According to HSE, Fe2Te (Cmcm, orthorhombic) (keeping the Ni2Te lattice) has a magnetic moment of 1.91 μ_B/atom. At the HSE level, antiperovskite Co3CuN shows a magnetic moment of 1.09 μ_B/atom.